As1 I1 Te1 (C2)
functional: MS1
electron effective mass: 0.38 m_e

Al7 As6 Ga1 P2 (Pm), +1% biaxial strain in the (100) plane
functional: GLLB-SC
electron effective mass: 0.38 m_e

Pb5 S3 Sn1 Te3 (P3m1), +2.4% uniaxial strain along [0001], other dimensions held
functional: GGA-PBEsol
remark: doubtful: the gap is so narrow that the bands may be inverted
electron effective mass: 0.15 m_e

kyanite (Al2SiO5) (P-1), -1.5% uniaxial strain along [010]
functional: r²SCAN
electron effective mass: 0.42 m_e

Al7 P1 Sb6 (I-4m2)
functional: r2SCAN+rVV10
electron effective mass: 0.29 m_e

Al5 As1 In2 P6 (R3m), +0.75% biaxial strain in the (11-20) plane
functional: r²SCAN
remark: doubtful
electron effective mass: 0.35 m_e

Br2 Cl4 Cs1 Pt1 Rb1 (I-4m2)
functional: HSE
electron effective mass: 0.73 m_e

C18H4F4N4Se4 (P-1)
functional: r2SCAN+D3(BJ)
remark: doubtful
electron effective mass: 2.04 m_e

Cs2LiScCl6 (cesium lithium scandium chloride) (Fm-3m)
functional: GGA-PBEsol
remark: doubtful
electron effective mass: 2.22 m_e

C6H4INO (P21)
functional: rVV10
remark: doubtful
electron effective mass: 2.38 m_e

PbBeZn2S4 (lead beryllium zinc sulfide) (P3m1)
functional: GGA-PBEsol
remark: doubtful: the gap is so narrow that the bands may be inverted
electron effective mass: 1.12 m_e

C6H14N2 (P21/c), +2.25% biaxial strain in the (001) plane, other dimensions held
functional: HSE06+D3
electron effective mass: 1.32 m_e

Sb1 Sc1 Se3 (P21/m)
functional: rVV10
electron effective mass: 0.66 m_e

MnTiBr6 (R-3)
functional: GGA-PBEsol
electron effective mass: 0.80 m_e

LiBa2CuO4 (P4/mmm)
functional: N12
remark: doubtful: the gap is so narrow that the bands may be inverted
electron effective mass: 1.37 m_e

Be1 Hg2 Mg2 S8 Zn3 (Pm)
functional: GGA-PBEsol
electron effective mass: 0.16 m_e

chalcopyrite-type ZnGeP2, -1% biaxial strain in the (110) plane
functional: GAM
remark: doubtful
electron effective mass: 0.26 m_e

Cd2Nb2O7 (C2/m)
functional: r²SCAN
electron effective mass: 1.44 m_e

C6H4BrNO (P21/c)
functional: r2SCAN+D3(BJ)
remark: doubtful
electron effective mass: 5.55 m_e

C6H12Bi2O8 (P-1)
functional: r2SCAN+D3(BJ)
electron effective mass: 1.21 m_e

SrCa2Te3 (strontium calcium telluride) (P-3m1)
functional: MN15-L
electron effective mass: 0.36 m_e

Cs2TlCl5 (cesium thallium chloride) (I4mm), +0.75% uniaxial strain along [110]
functional: LAK
electron effective mass: 0.65 m_e

Tl2MnF6 (P-3m1)
functional: DFT-LDA
remark: doubtful
electron effective mass: 3.99 m_e

Ca2NbN3 (calcium niobium nitride) (C2/c)
functional: r²SCAN
remark: doubtful
electron effective mass: 1.08 m_e

Al8 As1 N2 P3 Sb2 (C2)
functional: r²SCAN
remark: doubtful
electron effective mass: 0.25 m_e

Bi1 C1 F1 N2 (Cmcm)
functional: GGA-PBEsol
electron effective mass: 0.58 m_e

C10H4Br2N4S4 (P21/c)
functional: TM
electron effective mass: 1.69 m_e

C14H8Se2 (P21/c), +1% biaxial strain in the (100) plane
functional: DFT-LDA
electron effective mass: 2.19 m_e

As1 F3 Ge3 O4 (P1)
functional: GGA-PBEsol
remark: doubtful
electron effective mass: 1.43 m_e

C2 N2 S2 Zn1 (C2/c)
functional: r²SCAN
electron effective mass: 1.08 m_e

NaSr2Fe2N3 (sodium strontium iron nitride) (C2/c), -4.5% uniaxial strain along [100]
functional: r²SCAN
electron effective mass: 1.52 m_e

As1 Ge1 Se1 (Pnna)
functional: revTPSS
electron effective mass: 0.42 m_e